Computed values

SevenNet-l3i5 (machine-learned potential) predicts that BaSrHfTiO6 (F-43m) (remark: doubtful: the cell and its end members may not have kept one structure) has a ΔE_mix vs. R3m BaSrTi2O6 and R3m BaSrHf2O6 of 6.896 meV/atom.